According to SG4, the (110) surface of ZrRhZnIn (space group F-43m) (9.1 Å film) has a density of states within about 0.2 eV of the Fermi energy of 0.739 states/eV per atom. According to LDA, a neutral S vacancy (site 2 of 3) in a sheet of Sb2S3 (supercell of 30 atoms, under sulfur-rich conditions) (remark: doubtful: it includes the strain energy of another functional's geometry) has a formation enthalpy of 1.06 eV. According to r2SCAN+D3(BJ), the (1 1 0) surface plane of CuSrGe (space group I41md) (t_film = 7.6 Å) has a vacuum work function of 3.40 eV. At the MACE-MPA-0 (machine-learned potential) level, Ag2Cr2TiSe6 (space group P-31m) shows a formation energy from the elements of -0.53 eV atom⁻¹.